Computed values

| Crystal | Space group | System | Theory | Result |
|---|---|---|---|---|
| MnCoNi₂ | Pmmm | under uniaxial strain of -4.5% in the [001] direction, other dimensions fixed | GGA-PBE | average distance from each atom to its closest neighbor 2.385 Å; minimum first-shell coordination distance d_min of Co 2.406 Å; maximum distance from Co to its first-shell neighbors 2.511 Å |
| Bi2Al4O9 | Pbam | +2% biaxial strain in the (001) plane, other dimensions held | GGA-PBEsol | average distance from each atom to its closest neighbor 1.868 Å; minimum first-shell coordination distance d_min of Al 1.755 Å; maximum distance from Al to its first-shell neighbors 1.981 Å |
| TaN | P63/mmc | on the lattice of ZrN | GGA-PBE | average distance from each atom to its closest neighbor 2.299 Å; Ta-site bond length averaged over the 6 nearest neighbours 2.299 Å |
| BiSb₃S₆ | - | ultrathin sheet, biaxial in-plane strain ε = +1.6% | DFT-LDA | average distance from each atom to its closest neighbor 2.627 Å; thickness between the outermost atoms 6.381 Å; maximum distance from S to its first-shell neighbors 3.027 Å |
| Pb₂HfNbO₆ | P4/mmm | +6.75% [110]/[001] shear strain | GGA-PBE | average distance from each atom to its closest neighbor 2.191 Å; minimum first-shell coordination distance d_min of O 2.034 Å; maximum distance from O to its first-shell neighbors 2.098 Å |
| hexagonal La2O2S | P-3m1 | +4.5% shear strain between [11-20] and [1-100] | GGA-PBE | average distance from each atom to its closest neighbor 2.530 Å; minimum first-shell coordination distance d_min of S 3.016 Å; maximum distance from S to its first-shell neighbors 3.088 Å |
| GaAl₂As₃ | Imm2 | (001) biaxial strain, ε∥ = +3%, ε⊥ = 0 | GGA-PBEsol | average distance from each atom to its closest neighbor 2.510 Å; minimum first-shell coordination distance d_min of As 2.509 Å; maximum distance from As to its first-shell neighbors 2.517 Å |
| AlSb | - | ultrathin sheet | GGA-PBE | average distance from each atom to its closest neighbor 2.574 Å; thickness between the outermost atoms 0.000 Å; a 4.458 Å; Sb-site bond length averaged over the 3 nearest neighbours 2.574 Å |
| MnCo₇ | P4/mmm | (001) biaxial strain, ε∥ = +3%, ε⊥ = 0 | GGA-PBEsol | average distance from each atom to its closest neighbor 2.452 Å; minimum first-shell coordination distance d_min of Co 2.447 Å; maximum distance from Co to its first-shell neighbors 2.467 Å |
| PtNi₃Ge₄ | Pm | (100) biaxial strain, ε∥ = +1%, ε⊥ = 0 | GGA-PBE | average distance from each atom to its closest neighbor 2.404 Å; minimum first-shell coordination distance d_min of Pt 2.466 Å; maximum distance from Pt to its first-shell neighbors 2.959 Å |
| SnTiS₂Se₂ | P3m1 | (0001) biaxial strain, ε∥ = +1%, ε⊥ = 0 | rVV10 | average distance from each atom to its closest neighbor 2.598 Å; minimum first-shell coordination distance d_min of Ti 2.481 Å; maximum distance from Ti to its first-shell neighbors 2.652 Å |
| Ni6BSi2 | P-62m | +0.75% shear strain between [1-100] and [11-20] | GGA-PBE | average distance from each atom to its closest neighbor 2.234 Å; minimum first-shell coordination distance d_min of Ni 2.071 Å; maximum distance from Ni to its first-shell neighbors 2.861 Å |
| MgTiGeO₅ | Amm2 | (100) biaxial strain, ε∥ = +4.5%, ε⊥ = 0 | GGA-PBEsol | average distance from each atom to its closest neighbor 1.950 Å; minimum first-shell coordination distance d_min of Mg 2.032 Å; maximum distance from Mg to its first-shell neighbors 2.279 Å |
| TiPt₃Si₄ | Pm | (001) biaxial strain, ε∥ = -2.25%, ε⊥ = 0 | r²SCAN | average distance from each atom to its closest neighbor 2.424 Å; minimum first-shell coordination distance d_min of Si 2.382 Å; maximum distance from Si to its first-shell neighbors 2.718 Å |
| TiTaAl4 | Amm2 | -3% uniaxial strain along [010], other dimensions held | GGA-PBEsol | average distance from each atom to its closest neighbor 2.680 Å; minimum first-shell coordination distance d_min of Ta 2.692 Å; maximum distance from Ta to its first-shell neighbors 2.963 Å |
| Pb₂ZrGeO₆ | Amm2 | in the Pb₂ZrSnO₆ lattice | GGA-PBEsol | average distance from each atom to its closest neighbor 2.001 Å; Ge-site bond length averaged over the 6 nearest neighbours 2.041 Å |
| α-Rh₂O₃ | - | (101̄0) biaxial strain, ε∥ = +1.5%, ε⊥ = 0 | GGA-PBEsol | average distance from each atom to its closest neighbor 2.053 Å; minimum first-shell coordination distance d_min of O 2.052 Å; maximum distance from O to its first-shell neighbors 2.089 Å |
| SnHf₃O₈ | P3m1 | (0001) biaxial strain, ε∥ = +1.5%, ε⊥ = 0 | DFT-LDA | average distance from each atom to its closest neighbor 1.935 Å; minimum first-shell coordination distance d_min of Sn 1.938 Å; maximum distance from Sn to its first-shell neighbors 1.942 Å |
| ordered RuGe₀.₅Si₀.₅ | P2₁ | in the Ni₂GeSi lattice | GGA-PBE | average distance from each atom to its closest neighbor 2.361 Å; average distance from the Ru site to its first coordination shell 2.642 Å |
| InNi3 | Cmmm | on the lattice of PdNi3 | GGA-PBEsol | average distance from each atom to its closest neighbor 2.532 Å; In-site bond length averaged over the 12 nearest neighbours 2.539 Å |
| GdLaBr₆ | - | ultrathin sheet, in the GdYBr₆ lattice | GGA-PBE | average distance from each atom to its closest neighbor 2.847 Å; thickness between the outermost atoms 3.337 Å; La-site bond length averaged over the 6 nearest neighbours 2.942 Å |
| ordered W₀.₂₅Mo₀.₇₅Si₂ | C2/m | (001) biaxial strain, ε∥ = +1.6%, ε⊥ = 0 | r²SCAN | average distance from each atom to its closest neighbor 2.608 Å; minimum first-shell coordination distance d_min of Si 2.599 Å; maximum distance from Si to its first-shell neighbors 2.675 Å |
| PbZnSeTe | R3m | in the PbSnSeTe lattice | GGA-PBE | average distance from each atom to its closest neighbor 2.808 Å; Zn-site bond length averaged over the 6 nearest neighbours 3.121 Å |
| ordered Sn₀.₅Ge₀.₅O₂ | P4̄2₁m | +1.5% [001]/[110] shear strain | GGA-PBEsol | average distance from each atom to its closest neighbor 1.926 Å; minimum first-shell coordination distance d_min of O 1.893 Å; maximum distance from O to its first-shell neighbors 2.072 Å |